formula, symmetry, functional, mean Bader effective charge Q_B of Ba [e], mean Bader effective charge Q_B of C [e], mean Bader effective charge Q_B of P [e], mean Bader effective charge Q_B of O [e], mean Bader effective charge Q_B of N [e], mean Bader effective charge Q_B of H [e]
C3H10BaNO9P3, P-1, r²SCAN+rVV10, 1.72, -0.39, 3.68, -1.53, -1.03, 0.32